Simulation summary

At the PET-OMat-S (machine-learned potential) level, RuZnB$_{4}$ [Pmm2] shows a volume per atom of 9.2 Å³ per atom. According to GGA-PBEsol, a neutral aluminum vacancy in AlCu [P4/mmm] (32-atom cell) has an electronic density of states near the Fermi level (within about 0.4 eV) of 0.280 states/eV per atom.